PBEsol run on single Co atom adsorbed on a two-monolayer pseudomorphic Co film on Rh(111) (remark: it's partly embedded in the top layer; the added element's arrangement is assumed) finished: nearest-neighbor Co distance at the lowest-energy site = 2.20 angstrom, zad − z_top(clean) at the lowest-energy site = 0.78 angstrom, q_Bader at the most stable adsorption site = -0.02 e, absolute value of the Hirshfeld-projected spin moment on the adatom, most stable site = 1.84 Bohr magnetons